Simulation summary

DFT (r2SCAN) gives Li2Pd5Te [I4/mmm, tetragonal] a volume per atom of 15.1 Å³/atom.